the intermediate in the aqueous cleavage of the Sn-O bond of Sn(OH)-OSnOH (a cluster model of SnO) by HF, 3 further explicit waters, etchant at 1 mol/L, a path on which the metal first binds the new group; at this point: with the bond whole and a new group other than water on the metal by ωB97M-V/SMD//B3LYP-D4 -> Wiberg bond index (WBI) for the Sn-O bond to the departing group 0.45, IAO-derived charge of the tin center 1.14 e, q_IAO(leaving O) -0.86 e, Wiberg bond index (WBI) for the new Sn-F bond 0.45